Boltzmann equation in r²SCAN+U, with Cd's mass set to 65.4 run on CuCd2P2O8 in P-1, no. 2, temperature: 300, grain: 50, mass of: Cd, mass: 65.4 (remark: without scattering by spins) finished: r2SCAN+U Boltzmann-transport lattice thermal conductivity κ_lat at 300 K, averaged over x, y and z, with the mass of one element artificially changed = 4.51 W m-1 K-1, largest principal value of the r2SCAN+U BTE lattice thermal conductivity tensor at 300 K after mass substitution on one element = 5.10 W m-1 K-1, lattice thermal conductivity along the least conductive direction at 300 K (BTE, r2SCAN+U, atomic mass of one element modified) = 3.72 W m-1 K-1, ratio of highest to lowest directional lattice thermal conductivity at 300 K from the Boltzmann transport equation with r2SCAN+U and a modified atomic mass for one element = 1.37, average κ_L without isotope scattering at 300 K (r2SCAN+U BTE, one element's mass changed) = 4.53 W m-1 K-1, lattice thermal conductivity along the a axis at 300 K from the Boltzmann transport equation using r²SCAN+U, with the mass of one element altered = 4.72 W m-1 K-1
Boltzmann equation in r²SCAN+U, with Sb's mass set to 52 run on CrSbO4 (chromium antimonate) in Cmmm, no. 65, temperature: 300, mass of: Sb, mass: 52.0 (remark: without scattering by spins) finished: r2SCAN+U Boltzmann-transport lattice thermal conductivity κ_lat at 300 K, averaged over x, y and z, with the mass of one element artificially changed = 58.93 W m-1 K-1, largest principal value of the r2SCAN+U BTE lattice thermal conductivity tensor at 300 K after mass substitution on one element = 83.08 W m-1 K-1, lattice thermal conductivity along the least conductive direction at 300 K (BTE, r2SCAN+U, atomic mass of one element modified) = 40.59 W m-1 K-1, ratio of highest to lowest directional lattice thermal conductivity at 300 K from the Boltzmann transport equation with r2SCAN+U and a modified atomic mass for one element = 2.05, average κ_L without isotope scattering at 300 K (r2SCAN+U BTE, one element's mass changed) = 59.67 W m-1 K-1, lattice thermal conductivity along the a axis at 300 K from the Boltzmann transport equation using r²SCAN+U, with the mass of one element altered = 53.12 W m-1 K-1
Boltzmann equation in r²SCAN+U, with Hf's mass set to 91.2 run on Hf2CrO6 in P-1, no. 2, temperature: 300, mass of: Hf, mass: 91.2 (remark: without scattering by spins) finished: r2SCAN+U Boltzmann-transport lattice thermal conductivity κ_lat at 300 K, averaged over x, y and z, with the mass of one element artificially changed = 12.43 W m-1 K-1, largest principal value of the r2SCAN+U BTE lattice thermal conductivity tensor at 300 K after mass substitution on one element = 14.65 W m-1 K-1, lattice thermal conductivity along the least conductive direction at 300 K (BTE, r2SCAN+U, atomic mass of one element modified) = 9.70 W m-1 K-1, ratio of highest to lowest directional lattice thermal conductivity at 300 K from the Boltzmann transport equation with r2SCAN+U and a modified atomic mass for one element = 1.51, average κ_L without isotope scattering at 300 K (r2SCAN+U BTE, one element's mass changed) = 12.46 W m-1 K-1, lattice thermal conductivity along the a axis at 300 K from the Boltzmann transport equation using r²SCAN+U, with the mass of one element altered = 14.38 W m-1 K-1
Boltzmann equation in r²SCAN+U, with Ni's mass set to 117.4 run on NiSO4 (nickel(II) sulfate) in Cmcm, no. 63, temperature: 300, mass of: Ni, mass: 117.4 (remark: without scattering by spins) finished: r2SCAN+U Boltzmann-transport lattice thermal conductivity κ_lat at 300 K, averaged over x, y and z, with the mass of one element artificially changed = 8.44 W m-1 K-1, largest principal value of the r2SCAN+U BTE lattice thermal conductivity tensor at 300 K after mass substitution on one element = 10.14 W m-1 K-1, lattice thermal conductivity along the least conductive direction at 300 K (BTE, r2SCAN+U, atomic mass of one element modified) = 7.34 W m-1 K-1, ratio of highest to lowest directional lattice thermal conductivity at 300 K from the Boltzmann transport equation with r2SCAN+U and a modified atomic mass for one element = 1.38, average κ_L without isotope scattering at 300 K (r2SCAN+U BTE, one element's mass changed) = 8.68 W m-1 K-1, lattice thermal conductivity along the a axis at 300 K from the Boltzmann transport equation using r²SCAN+U, with the mass of one element altered = 10.14 W m-1 K-1
Boltzmann equation in r²SCAN+U, with Mg's mass set to 200 run on Mo2MgO4 in Fd-3m, no. 227, temperature: 300, mass of: Mg, mass: 200.0 (remark: without scattering by spins) finished: r2SCAN+U Boltzmann-transport lattice thermal conductivity κ_lat at 300 K, averaged over x, y and z, with the mass of one element artificially changed = 19.87 W m-1 K-1, largest principal value of the r2SCAN+U BTE lattice thermal conductivity tensor at 300 K after mass substitution on one element = 19.87 W m-1 K-1, lattice thermal conductivity along the least conductive direction at 300 K (BTE, r2SCAN+U, atomic mass of one element modified) = 19.87 W m-1 K-1, ratio of highest to lowest directional lattice thermal conductivity at 300 K from the Boltzmann transport equation with r2SCAN+U and a modified atomic mass for one element = 1.00, average κ_L without isotope scattering at 300 K (r2SCAN+U BTE, one element's mass changed) = 21.65 W m-1 K-1, lattice thermal conductivity along the a axis at 300 K from the Boltzmann transport equation using r²SCAN+U, with the mass of one element altered = 19.87 W m-1 K-1
Boltzmann equation in r²SCAN+U, with V's mass set to 24.3 run on VO in Pmmn, temperature: 300, mass of: V, mass: 24.3 (remark: without scattering by spins) finished: r2SCAN+U Boltzmann-transport lattice thermal conductivity κ_lat at 300 K, averaged over x, y and z, with the mass of one element artificially changed = 109.35 W m-1 K-1, largest principal value of the r2SCAN+U BTE lattice thermal conductivity tensor at 300 K after mass substitution on one element = 131.67 W m-1 K-1, lattice thermal conductivity along the least conductive direction at 300 K (BTE, r2SCAN+U, atomic mass of one element modified) = 92.75 W m-1 K-1, ratio of highest to lowest directional lattice thermal conductivity at 300 K from the Boltzmann transport equation with r2SCAN+U and a modified atomic mass for one element = 1.42, average κ_L without isotope scattering at 300 K (r2SCAN+U BTE, one element's mass changed) = 109.74 W m-1 K-1, lattice thermal conductivity along the a axis at 300 K from the Boltzmann transport equation using r²SCAN+U, with the mass of one element altered = 131.67 W m-1 K-1
Boltzmann equation in r²SCAN+U, with O's mass set to 39 run on K2NiO2 in I4/mmm, temperature: 300, grain: 20, mass of: O, mass: 39.0 (remark: without scattering by spins) finished: r2SCAN+U Boltzmann-transport lattice thermal conductivity κ_lat at 300 K, averaged over x, y and z, with the mass of one element artificially changed = 3.05 W m-1 K-1, largest principal value of the r2SCAN+U BTE lattice thermal conductivity tensor at 300 K after mass substitution on one element = 3.43 W m-1 K-1, lattice thermal conductivity along the least conductive direction at 300 K (BTE, r2SCAN+U, atomic mass of one element modified) = 2.86 W m-1 K-1, ratio of highest to lowest directional lattice thermal conductivity at 300 K from the Boltzmann transport equation with r2SCAN+U and a modified atomic mass for one element = 1.20, average κ_L without isotope scattering at 300 K (r2SCAN+U BTE, one element's mass changed) = 3.07 W m-1 K-1, lattice thermal conductivity along the a axis at 300 K from the Boltzmann transport equation using r²SCAN+U, with the mass of one element altered = 2.86 W m-1 K-1
Boltzmann equation in r²SCAN+U, with Ge's mass set to 300 run on spinel nickel germanate, temperature: 300, grain: 50, mass of: Ge, mass: 300.0 (remark: without scattering by spins) finished: r2SCAN+U Boltzmann-transport lattice thermal conductivity κ_lat at 300 K, averaged over x, y and z, with the mass of one element artificially changed = 30.73 W m-1 K-1, largest principal value of the r2SCAN+U BTE lattice thermal conductivity tensor at 300 K after mass substitution on one element = 30.73 W m-1 K-1, lattice thermal conductivity along the least conductive direction at 300 K (BTE, r2SCAN+U, atomic mass of one element modified) = 30.73 W m-1 K-1, ratio of highest to lowest directional lattice thermal conductivity at 300 K from the Boltzmann transport equation with r2SCAN+U and a modified atomic mass for one element = 1.00, average κ_L without isotope scattering at 300 K (r2SCAN+U BTE, one element's mass changed) = 33.84 W m-1 K-1, lattice thermal conductivity along the a axis at 300 K from the Boltzmann transport equation using r²SCAN+U, with the mass of one element altered = 30.73 W m-1 K-1
Boltzmann equation in r²SCAN+U, with Mg's mass set to 52 run on CrFeMgO4 in P4122, no. 91, temperature: 300, mass of: Mg, mass: 52.0 (remark: without scattering by spins) finished: r2SCAN+U Boltzmann-transport lattice thermal conductivity κ_lat at 300 K, averaged over x, y and z, with the mass of one element artificially changed = 28.92 W m-1 K-1, largest principal value of the r2SCAN+U BTE lattice thermal conductivity tensor at 300 K after mass substitution on one element = 30.25 W m-1 K-1, lattice thermal conductivity along the least conductive direction at 300 K (BTE, r2SCAN+U, atomic mass of one element modified) = 28.26 W m-1 K-1, ratio of highest to lowest directional lattice thermal conductivity at 300 K from the Boltzmann transport equation with r2SCAN+U and a modified atomic mass for one element = 1.07, average κ_L without isotope scattering at 300 K (r2SCAN+U BTE, one element's mass changed) = 29.43 W m-1 K-1, lattice thermal conductivity along the a axis at 300 K from the Boltzmann transport equation using r²SCAN+U, with the mass of one element altered = 28.26 W m-1 K-1
Boltzmann equation in r²SCAN+U, with Ca's mass set to 300 run on V4CaO9 in P4/n, no. 85, temperature: 300, grain: 50, mass of: Ca, mass: 300.0 (remark: without scattering by spins) finished: r2SCAN+U Boltzmann-transport lattice thermal conductivity κ_lat at 300 K, averaged over x, y and z, with the mass of one element artificially changed = 5.28 W m-1 K-1, largest principal value of the r2SCAN+U BTE lattice thermal conductivity tensor at 300 K after mass substitution on one element = 6.26 W m-1 K-1, lattice thermal conductivity along the least conductive direction at 300 K (BTE, r2SCAN+U, atomic mass of one element modified) = 3.32 W m-1 K-1, ratio of highest to lowest directional lattice thermal conductivity at 300 K from the Boltzmann transport equation with r2SCAN+U and a modified atomic mass for one element = 1.89, average κ_L without isotope scattering at 300 K (r2SCAN+U BTE, one element's mass changed) = 5.37 W m-1 K-1, lattice thermal conductivity along the a axis at 300 K from the Boltzmann transport equation using r²SCAN+U, with the mass of one element altered = 6.26 W m-1 K-1
Boltzmann equation in r²SCAN+U, with La's mass set to 88.9 run on MoLaO3 in Pnma, no. 62, temperature: 300, mass of: La, mass: 88.9 (remark: without scattering by spins) finished: r2SCAN+U Boltzmann-transport lattice thermal conductivity κ_lat at 300 K, averaged over x, y and z, with the mass of one element artificially changed = 5.63 W m-1 K-1, largest principal value of the r2SCAN+U BTE lattice thermal conductivity tensor at 300 K after mass substitution on one element = 5.79 W m-1 K-1, lattice thermal conductivity along the least conductive direction at 300 K (BTE, r2SCAN+U, atomic mass of one element modified) = 5.38 W m-1 K-1, ratio of highest to lowest directional lattice thermal conductivity at 300 K from the Boltzmann transport equation with r2SCAN+U and a modified atomic mass for one element = 1.07, average κ_L without isotope scattering at 300 K (r2SCAN+U BTE, one element's mass changed) = 5.68 W m-1 K-1, lattice thermal conductivity along the a axis at 300 K from the Boltzmann transport equation using r²SCAN+U, with the mass of one element altered = 5.72 W m-1 K-1
Boltzmann equation in r²SCAN+U, with O's mass set to 52 run on MgCr2O4 in Fd-3m, temperature: 300, mass of: O, mass: 52.0 (remark: without scattering by spins) finished: r2SCAN+U Boltzmann-transport lattice thermal conductivity κ_lat at 300 K, averaged over x, y and z, with the mass of one element artificially changed = 39.72 W m-1 K-1, largest principal value of the r2SCAN+U BTE lattice thermal conductivity tensor at 300 K after mass substitution on one element = 39.72 W m-1 K-1, lattice thermal conductivity along the least conductive direction at 300 K (BTE, r2SCAN+U, atomic mass of one element modified) = 39.72 W m-1 K-1, ratio of highest to lowest directional lattice thermal conductivity at 300 K from the Boltzmann transport equation with r2SCAN+U and a modified atomic mass for one element = 1.00, average κ_L without isotope scattering at 300 K (r2SCAN+U BTE, one element's mass changed) = 40.32 W m-1 K-1, lattice thermal conductivity along the a axis at 300 K from the Boltzmann transport equation using r²SCAN+U, with the mass of one element altered = 39.72 W m-1 K-1
Boltzmann equation in r²SCAN+U, with La's mass set to 69.7 run on CrLaTeO6 in P-31c, no. 163, temperature: 300, mass of: La, mass: 69.7 (remark: without scattering by spins) finished: r2SCAN+U Boltzmann-transport lattice thermal conductivity κ_lat at 300 K, averaged over x, y and z, with the mass of one element artificially changed = 8.61 W m-1 K-1, largest principal value of the r2SCAN+U BTE lattice thermal conductivity tensor at 300 K after mass substitution on one element = 9.76 W m-1 K-1, lattice thermal conductivity along the least conductive direction at 300 K (BTE, r2SCAN+U, atomic mass of one element modified) = 6.32 W m-1 K-1, ratio of highest to lowest directional lattice thermal conductivity at 300 K from the Boltzmann transport equation with r2SCAN+U and a modified atomic mass for one element = 1.54, average κ_L without isotope scattering at 300 K (r2SCAN+U BTE, one element's mass changed) = 8.67 W m-1 K-1, lattice thermal conductivity along the a axis at 300 K from the Boltzmann transport equation using r²SCAN+U, with the mass of one element altered = 9.76 W m-1 K-1
Boltzmann equation in r²SCAN+U, with V's mass set to 24.3 run on Mg4VO5 in C2/m, temperature: 300, mass of: V, mass: 24.3 (remark: without scattering by spins) finished: r2SCAN+U Boltzmann-transport lattice thermal conductivity κ_lat at 300 K, averaged over x, y and z, with the mass of one element artificially changed = 34.46 W m-1 K-1, largest principal value of the r2SCAN+U BTE lattice thermal conductivity tensor at 300 K after mass substitution on one element = 39.76 W m-1 K-1, lattice thermal conductivity along the least conductive direction at 300 K (BTE, r2SCAN+U, atomic mass of one element modified) = 28.50 W m-1 K-1, ratio of highest to lowest directional lattice thermal conductivity at 300 K from the Boltzmann transport equation with r2SCAN+U and a modified atomic mass for one element = 1.39, average κ_L without isotope scattering at 300 K (r2SCAN+U BTE, one element's mass changed) = 37.57 W m-1 K-1, lattice thermal conductivity along the a axis at 300 K from the Boltzmann transport equation using r²SCAN+U, with the mass of one element altered = 34.24 W m-1 K-1
Boltzmann equation in r²SCAN+U, with Mg's mass set to 200 run on Mn2Co2MgO8 in Imm2, no. 44, temperature: 300, mass of: Mg, mass: 200.0 (remark: without scattering by spins) finished: r2SCAN+U Boltzmann-transport lattice thermal conductivity κ_lat at 300 K, averaged over x, y and z, with the mass of one element artificially changed = 22.55 W m-1 K-1, largest principal value of the r2SCAN+U BTE lattice thermal conductivity tensor at 300 K after mass substitution on one element = 25.29 W m-1 K-1, lattice thermal conductivity along the least conductive direction at 300 K (BTE, r2SCAN+U, atomic mass of one element modified) = 20.17 W m-1 K-1, ratio of highest to lowest directional lattice thermal conductivity at 300 K from the Boltzmann transport equation with r2SCAN+U and a modified atomic mass for one element = 1.25, average κ_L without isotope scattering at 300 K (r2SCAN+U BTE, one element's mass changed) = 24.13 W m-1 K-1, lattice thermal conductivity along the a axis at 300 K from the Boltzmann transport equation using r²SCAN+U, with the mass of one element altered = 22.20 W m-1 K-1
Boltzmann equation in r²SCAN+U, with Pb's mass set to 55 run on PbMn2O6 in P-31m, temperature: 300, mass of: Pb, mass: 55.0 (remark: without scattering by spins) finished: r2SCAN+U Boltzmann-transport lattice thermal conductivity κ_lat at 300 K, averaged over x, y and z, with the mass of one element artificially changed = 23.55 W m-1 K-1, largest principal value of the r2SCAN+U BTE lattice thermal conductivity tensor at 300 K after mass substitution on one element = 25.88 W m-1 K-1, lattice thermal conductivity along the least conductive direction at 300 K (BTE, r2SCAN+U, atomic mass of one element modified) = 18.89 W m-1 K-1, ratio of highest to lowest directional lattice thermal conductivity at 300 K from the Boltzmann transport equation with r2SCAN+U and a modified atomic mass for one element = 1.37, average κ_L without isotope scattering at 300 K (r2SCAN+U BTE, one element's mass changed) = 23.59 W m-1 K-1, lattice thermal conductivity along the a axis at 300 K from the Boltzmann transport equation using r²SCAN+U, with the mass of one element altered = 25.88 W m-1 K-1
Boltzmann equation in r²SCAN+U, with Sn's mass set to 47.9 run on ilmenite-type manganese metastannate in R-3, no. 148, temperature: 300, mass of: Sn, mass: 47.9 (remark: without scattering by spins) finished: r2SCAN+U Boltzmann-transport lattice thermal conductivity κ_lat at 300 K, averaged over x, y and z, with the mass of one element artificially changed = 9.02 W m-1 K-1, largest principal value of the r2SCAN+U BTE lattice thermal conductivity tensor at 300 K after mass substitution on one element = 9.87 W m-1 K-1, lattice thermal conductivity along the least conductive direction at 300 K (BTE, r2SCAN+U, atomic mass of one element modified) = 7.30 W m-1 K-1, ratio of highest to lowest directional lattice thermal conductivity at 300 K from the Boltzmann transport equation with r2SCAN+U and a modified atomic mass for one element = 1.35, average κ_L without isotope scattering at 300 K (r2SCAN+U BTE, one element's mass changed) = 9.04 W m-1 K-1, lattice thermal conductivity along the a axis at 300 K from the Boltzmann transport equation using r²SCAN+U, with the mass of one element altered = 9.87 W m-1 K-1